Mo$_2$Zr$_3$Si$_3$ (P6$_3$/mcm) by DFT-PBE → cell volume per atom 17.1 Å³/atom
ReWS$_3$Te (P3m1) by PBE+D3(BJ) → cell volume per atom 19.2 Å³/atom